Within HSE, Pt on Al's site in alpha-Al2O3 [R-3c] (charge 0, spin 1/2, about C1 symmetry, nucleus: Pt with 6 O at 2.00 to 2.19 Å, part of the defect and with the most spin) (remark: transition-metal guests' couplings missed their lab check; the orbital term is left out, and may be large) is found to have an axial ¹⁹⁵Pt hyperfine coupling b (A∥ = a + 2b) of 268 MHz. the wet-etch step in which OH⁻ cleaves the Si-O bond of SiH(GeH$_{3}$)$_{2}$-OH, a cluster representing SiGe, in aqueous solution (3 further explicit waters, etchant at 1 mol/L, associative path) was studied in ωB97M-V/C-PCM//B3LYP-D4 (remark: this method missed its lab check), where its Gibbs energy barrier at 25 °C (largest rise from the reactants or any minimum reached first) equals 51.7 kJ/mol and its log10 of the Eyring rate per bond in s⁻¹ (25 °C, 1 mol/L of etchant) equals 3.7. Ir(cod)* + O* → Ir(cyclo[CCH$_{2}$CH$_{2}$CHCHCH$_{2}$CH$_{2}$CH])* + OH* on Ir(100) (cod: 1,5-cyclooctadiene) was studied in RPBE//rev-vdW-DF2 (remark: this method puts whole depositions too far uphill), where its reaction energy (each species adsorbed separately) equals 0.26 eV. Ti on Hf's site next to Y on Hf's site in HfSiO4 [I41/amd] (charge 0, spin 1/2, about C1 symmetry, nucleus: O with 1 Si at 1.67 Å, 1 Ti at 2.18 Å and 1 Y at 2.33 Å, with the most spin) was studied in PBEsol on HSE06 geometries, where its isotropic ¹⁷O hyperfine coupling a equals -41.6 MHz, its axial ¹⁷O hyperfine coupling b (A∥ = a + 2b) equals -63.0 MHz, its quadrupole coupling eQVzz/h of ¹⁷O equals -5.08 MHz and its net spin on the atom (in its Voronoi cell) equals 0.409 electrons. the gas-phase dissociative ionization e⁻ + Te(NH2)(OtBu) → Te(OtBu)⁺ + NH2 + 2 e⁻ was studied in CCSD(T)//ωB97X-D3(BJ) (remark: not checked against measurements), where its thermochemical threshold energy at 0 K equals 10.35 eV. A freestanding 0.48-nm-diameter nanowire oriented along the [110] direction of Ta$_{2}$Si [I4/mcm, No. 140] (10 atoms per repeat, as Ta6Si4) was studied in PBEsol on rescaled r²SCAN geometries, where its density of states at the Fermi level equals 0.679 states/(eV atom). GaN(10$\bar{1}$0) terminated by one NH$_{2}$ per top Ga and one H per top N, loaded with 1.0 HF/nm² (0.99 nm² cell) was studied in rev-vdW-DF2//r²SCAN+rVV10, where its shift of the vacuum level from the unmodified surface (against the potential deep in the slab) equals 0.28 eV. Within RPBE//r²SCAN+rVV10, initially clean Si(111)-(2×2) adatom–rest-atom surface after adsorption of 11.7 Br atoms per nm² (1.53 nm² cell) (remark: a rebuilt layer, which a real surface needn't reach; r2SCAN+rVV10 missed its lab check on level shifts; this coverage is unstable against its neighbours, or a lower structure was missed) is found to have a shift of the vacuum level from the unmodified surface (against the potential deep in the slab) of 0.69 eV. Within HSE06 on r²SCAN geometries, a Ga atom (bonded to 5 O; 3.67 Å from the defect) at an O vacancy holding two H (charge +2; as one H on metal and a hydroxyl; the missing O was bonded to 3 Ga; nearest metals Ga at 1.9 Å, Ga at 2.3 Å, Ga at 2.5 Å, Ga at 2.7 Å and Ga at 2.9 Å) in amorphous Ga$_{2}$O$_{3}$ (a-Ga$_{2}$O$_{3}$) (remark: such values missed their lab check; a learned potential made the glass) is found to have a quadrupole coupling C_Q of ⁷¹Ga of 25.8 MHz. Within r²SCAN, the substitutional Zr-Cl pair (both on Cu sites) in Cu [Fm$\bar{3}$m, No. 225] (108-site supercell, 4.59 Å apart, on lattice sites 4.37 Å apart, sharing 2 host neighbours) is found to have a change in the relaxation volume on pairing of 0.5 Å³, a largest displacement of a host atom of 0.12 Å, a Bader charge of Zr of 1.51 e, a shortest Zr-Cu distance of 2.62 Å, a displacement of Zr off the lattice site of 0.02 Å and a Bader charge of Cl of -0.61 e. Within r²SCAN+rVV10, the reaction H* + H* → H2(g) (recombinative desorption) at two neighbouring top atoms (In-H and In-H) on H-terminated InN(0001) (H on three top atoms in four, 1.30 nm² cell) (remark: this method missed its lab check on barriers; its electronic state is in doubt) is found to have a reverse barrier (from the adsorbed products) of 0.61 eV. An O atom (neighbours Zn at 1.93 Å (which has 4 O), In at 2.07 Å (6 O), In at 2.12 Å (6 O)) in amorphous In-Zn oxide (In:Zn = 1:3) (defect-free, quenched sample 5, 1 eV broadening, energy scale calibrated to ZnO's measured peak) was studied in LAK with a full core hole on r²SCAN geometries (remark: such values missed their lab check; a learned potential made the glass), where its peak energy of the O K-edge absorption (5th of 5 peaks) equals 545.1 eV. The Ga$_\text{As}$–Te$_\text{As}$ pair in GaAs (in its lowest form at each charge) was studied in DD-r²SCAN, where its transition level above valence band (0/-1) equals 0.53 eV, its pressure coefficient of the transition level's height above the valence band (0/-1) equals 4 meV/GPa and its pressure coefficient of the transition level's depth below the conduction band (0/-1) equals 110 meV/GPa. The etch step *NH2 + *NH → *N + NH3(g) (NH3 forming from NH2 and a neighbouring NH; once the site has reacted with 3 HBr) on bare AlN(10-10) (0.93 nm² cell) was studied in HSE06-D3(BJ)//r²SCAN+rVV10 (remark: not checked against measurements; a better way to the gas may need less; the initial surface may have a lower form), where its overall barrier (largest rise from any state to a later one, desorption included) equals 4.50 eV. Within LAK on r²SCAN geometries, an O atom (bonded to 4 In; 3.43 Å from the defect) at an O vacancy holding one H (charge -1; as H on metal; the missing O was bonded to 3 In; nearest metals In at 1.7 Å, In at 1.9 Å, In at 2.3 Å, Zn at 3.0 Å and In at 3.8 Å) in In-Zn-O in the amorphous phase (In:Zn at. ratio 5:1) (remark: such values missed their lab check; a learned potential made the glass; it may ionize in a larger cell; metals trap two of the electrons, and in HSE06 such forms are almost never as stable as charge +1) is found to have a quadrupole coupling C_Q of ¹⁷O of 1.61 MHz. the gas-phase dissociative ionization e⁻ + Mg(OH)(hfac) → Mg(OH) + hfac⁺ (rearranged) + 2 e⁻ (hfac: hexafluoroacetylacetonato) was studied in ωB97M-V//ωB97X-D3(BJ) (remark: not checked against measurements), where its thermochemical threshold energy at 0 K equals 15.39 eV.